Simulation summary

Task: estimate the r2SCAN+rVV10 result for the reaction Ru(EtCp)* + H2 → RuH(EtCp)* + H* (with that H on an atom that held the fragment) on amorphous SiO2 with 4.1 OH per nm², carrying the product of O-H* + Ru(EtCp)(dmpd) → O-Ru(EtCp)* + Hdmpd (1.45 nm² supercell) (remark: one patch of a glass that a learned potential made; the precursor's own reaction is doubtful; the product is barely a minimum; the reference surface isn't in its lowest form; the reference surface relaxed to a lower form; the slab has a lower form).
Answer: length of the new H-O bond in the product 1.04 Å and length of the new Ru-H bond in the product 1.70 Å

Q: What does r2SCAN+rVV10 give for the reaction C5H7O2* + H2O → Hacac + OH* at a full inhibitor layer of acetylacetone (enol) (bound by Hacac + OH* → C5H7O2* + H2O; 3.3 per nm²) on amorphous HfO2 with 6.7 OH per nm² (1.19 nm² cell) (remark: one patch of a glass that a learned potential made)?
A: The length of the new H-O bond in the product is 0.96 Å and the length of the new O-Hf bond in the product is 2.28 Å.

Task: estimate the r2SCAN+rVV10 result for the reaction BuPO3H2 → O2P(OH)Bu* + H* (by O-H scission; BuPO3H2 = butylphosphonic acid) on Cu2O(100) slab with 5.6 bridge-bonded OH per nm² (native Cu oxide model) (1.43 nm² supercell).
Answer: length of the new H-O bond in the product 0.99 Å and length of the new O-Cu bond in the product 1.93 Å

Task: estimate the r2SCAN+rVV10 result for the reaction PhSH → SPh* + H* (by S-H scission; PhSH = benzenethiol) on a-Al2O3 (7.2 OH/nm²) (1.11 nm² supercell) (remark: one patch of a glass that a learned potential made; the slab has a lower form).
Answer: length of the new H-O bond in the product 0.98 Å and length of the new S-Al bond in the product 2.28 Å